DFT results

Ga4SeS5, 2D form / r2SCAN+D3(BJ) / formation energy: -0.62 eV/atom
Al2B2SbP3 [Fmm2] / PET-OMat-S (machine-learned potential) / formation energy: -0.08 eV/atom
CdSiO3 [R32] / SevenNet-l3i5 (machine-learned potential) / formation energy: -1.78 eV/atom; vs measured: CdSiO3 (monoclinic, P21/c): formation enthalpy -1189 kJ/mol (298 K)
GaFe2 [Cmmm] / MACE-MPA-0 (machine-learned potential) / formation energy: 0.00 eV/atom
Ga3InZn2O8 [R-3m] / PBEsol / formation energy: -1.78 eV/atom
NbSnPb2O6 [P4/mmm] / PBE / formation energy: -1.58 eV/atom
TiTaCo2Si2 [P21/m] / PBE / formation energy: -0.77 eV/atom
Ta2W2S5Se3 [P3m1] / vdW-DF-cx (remark: doubtful: it includes the strain energy of another functional's geometry) / formation energy: -0.95 eV/atom
TaGeSi [Fdd2] / MACE-MPA-0 (machine-learned potential) / formation energy: -0.34 eV/atom
Si3Ge5 [P3m1] / PBE / formation energy: 0.03 eV/atom
PdNiSi2 [P21/m] / optB88-vdW (remark: doubtful: it includes the strain energy of another functional's geometry) / formation energy: -0.42 eV/atom
GaInSbAs [P3m1] / PBE+D3(BJ) / formation energy: -0.08 eV/atom
AlYLa2O6 [P4/mmm] / LDA (remark: doubtful: it includes the strain energy of another functional's geometry) / formation energy: -3.40 eV/atom
Ge3Si3N8 [R3] / LDA (remark: doubtful: it includes the strain energy of another functional's geometry) / formation energy: -0.96 eV/atom
Zn3Eu2Ge [Pmc21] / PBE+U / formation energy: -0.39 eV/atom
CuSn2O3 [Cmm2] / SevenNet-0 (machine-learned potential) / formation energy: -1.05 eV/atom